First-principles data

| Compound | Space group | Method | Result |
|---|---|---|---|
| monoclinic TiSiO4 | P2_1, no. 4 | hybrid DFT (HSE06) | computed band gap 5.4 eV |
| brownmillerite-type Ca2Al2O5 | - | DFT (r2SCAN) | volume 11 A^3/atom |
| rhombohedral Y2SeH4 | R-3m, no. 166 | MACE-MPA-0 (machine-learned potential) | lowest zone-center optical phonon frequency (negative if imaginary) 102.6 cm^-1 |
| monoclinic TaTi2Se6 | C2/m, no. 12 | BEEF-vdW | volume 25 A^3/atom |